DFT results

crystal & system & method & remark & ZPE correction to the forward barrier (H) [eV] & ZPE correction to the forward barrier (D) [eV] & ZPVE correction to the reverse reaction barrier with H [eV] & ΔZPE‡_rev (D) [eV] & zero-point energy correction to the reaction energy, with hydrogen [eV] & difference in zero-point energy between products and reactants, with deuterium [eV] \\
\hline
Si dangling bond (backed by two Si and one O) near the interface of SiO2 on Si(001) (model 3) & 0.7 Å into the Si from interface 2, total charge 0, reaction: Si• + HF → Si-F + H & r²SCAN & one path at one site in one model; a route with other bond changes is lower; the released atom ends up bonded, not free; only H's modes are counted, with one too many at the saddle; not checked against measurements & -0.120 & -0.085 & -0.009 & -0.006 & -0.112 & -0.079 \\